Calculated properties

[HSE06 at r2SCAN's lattice] ZnTe (zinc telluride) (F-43m, no. 216), Cl_Te, +1 charge state, C_3v configuration: mean distance from Cl to 3 Zn neighbours (for the defect's Cl, 64-site cell, one k-point) = 2.599 Å